Calculated properties

HfPtS4 [#10] (+3% biaxial strain in the (100) plane, other dimensions held) was studied in r2SCAN+D3(BJ), where its mean nearest-neighbor separation equals 2.456 Å, its shortest S–neighbor distance in the first coordination shell equals 2.433 Å and its maximum first-shell bond length around sulfur equals 2.563 Å.

AgMgSb [#129] (on the lattice of KMgSb) was studied in PBE, where its mean nearest-neighbor separation equals 2.895 Å and its mean Ag-site bond distance (CN = 9) equals 3.153 Å.

Within PBE, Pb2HfTiO6 [#25] (+1.5% uniaxial strain along [010], other dimensions held) is found to have a mean nearest-neighbor separation of 2.060 Å, a shortest Ti–neighbor distance in the first coordination shell of 1.760 Å and a maximum first-shell bond length around titanium of 2.060 Å.

Within PBEsol, CdSiN2 [#160] (on the lattice of ZnSiN2) is found to have a mean nearest-neighbor separation of 1.759 Å and a mean Cd-site bond distance (CN = 4) of 2.049 Å.

Within PBEsol, MnZnTe2 [#166] (+2.4% uniaxial strain along [0001], other dimensions held) is found to have a mean nearest-neighbor separation of 2.802 Å, a shortest Mn–neighbor distance in the first coordination shell of 2.769 Å and a maximum first-shell bond length around manganese of 2.769 Å.

Within PBE, YCd4PO4 [#123] (+2.4% biaxial strain in the (001) plane, other dimensions held) is found to have a mean nearest-neighbor separation of 2.340 Å, a shortest O–neighbor distance in the first coordination shell of 2.226 Å and a maximum first-shell bond length around oxygen of 2.386 Å.

A two-dimensional crystal of PbSTe was studied in PBE, where its mean nearest-neighbor separation equals 2.911 Å, its thickness d from the bottommost to the topmost atom equals 4.098 Å, its cell parameter a equals 3.804 Å and its mean Pb-site bond distance (CN = 6) equals 3.027 Å.

Within rVV10, WMoS6 [#38] (+4.5% biaxial strain in the (001) plane, other dimensions held) is found to have a mean nearest-neighbor separation of 2.280 Å, a shortest W–neighbor distance in the first coordination shell of 2.141 Å and a maximum first-shell bond length around tungsten of 2.478 Å.

Sc6InN7 [Immm] (+2.25% shear strain between [100] and [001]) was studied in LDA, where its mean nearest-neighbor separation equals 2.188 Å, its shortest Sc–neighbor distance in the first coordination shell equals 2.160 Å and its maximum first-shell bond length around scandium equals 2.279 Å.

Within PBEsol, PtNiGeSi [Pmc21] (+0.75% shear strain between [001] and [100]) is found to have a mean nearest-neighbor separation of 2.340 Å, a shortest Pt–neighbor distance in the first coordination shell of 2.357 Å and a maximum first-shell bond length around platinum of 2.853 Å.

A two-dimensional crystal of HfSTe was studied in PBE, where its mean nearest-neighbor separation equals 2.679 Å, its thickness d from the bottommost to the topmost atom equals 3.388 Å, its cell parameter a equals 3.711 Å and its mean Hf-site bond distance (CN = 3) equals 2.554 Å.

Within PBE+D3(BJ), Al8Te2Se3S3 [#156] (on the lattice of Ga8Te2Se3S3) is found to have a mean nearest-neighbor separation of 2.462 Å and a mean Al-site bond distance (CN = 4) of 2.489 Å.